DFT results

trigonal Mg$_{3}$Si$_{2}$Se$_{6}$ in P-31c / r²SCAN+rVV10 / density: 4.01 g/cm³ / energy above competing phases: 3 meV/atom / cohesive energy: 3.88 eV/atom
hexagonal Mg$_{8}$ZnN$_{6}$ in P6$_{3}$/mcm, $\mathrm{Cu_{Zn}}$ center / r²SCAN, against HSE06's band edges / defect's donor level, below the conduction-band bottom: 1.65 eV / defect's acceptor level, above the valence-band top: 2.08 eV / defect's deepest level, from the nearer band edge: 0.53 eV
orthorhombic Ca$_{3}$Zr$_{2}$O$_{7}$ in Cmc2$_{1}$ / hybrid DFT (HSE06) / calculated least direct gap: 5.77 eV
ScCo2Ga3 in Cmcm / r²SCAN+rVV10 / bulk modulus: 119 GPa